Computed values

formula & symmetry & method & enthalpy of formation [eV atom⁻¹] \\
\hline
CaGa₂O₄ & Pna2₁ & r²SCAN & -2.46 \\